We ran scalar-relativistic r2SCAN on an isolated pair of neutral P and Ag atoms (lowest electronic state found, positive if the Ag end is positive) and found that its dipole at 2 Å internuclear separation is 2.66 D and its dipole at 2.2 Å internuclear separation is 2.80 D.